Calculated properties

DFT-PBE gives a Bi atom occupying a Mn lattice site in rhombohedral MnS (space group R3̄m, No. 166) (1-in-14 replacement) (remark: doubtful) a substitutional energy of 2.00 eV.

r2SCAN+D3(BJ)-ATM predicts that a P atom occupying a C lattice site in monoclinic Ti₅C₂N₃ (space group C2/m, No. 12) (1-in-6 replacement) has a substitutional energy of 2.06 eV.